Calculations on the initial uptake of isopropoxodimethylaluminium with no inhibitor on bare W(110) versus amorphous SiO2 with 4.1 OH per nm² (precursor at 10 Pa) with transition-state theory on rev-vdW-DF2//r2SCAN+rVV10 (no better than guessing on published processes) (remark: this method missed its lab check on sticking probabilities; first steps on ideal surfaces, not a film's selectivity; one patch of a glass that a learned potential made; the reference surface relaxed to a lower form; the slab has a lower form; this approach missed its lab check on selectivity; uptake on SiO2 may be too high; uptake on W(110) may be too high) yield a log10 uptake rate on W(110) minus log10 uptake rate on SiO2 at 150 °C of 0.0, a log10 uptake rate on W(110) minus log10 uptake rate on SiO2 at 250 °C of 0.0 and a log10 uptake rate on W(110) minus log10 uptake rate on SiO2 at 350 °C of 0.0.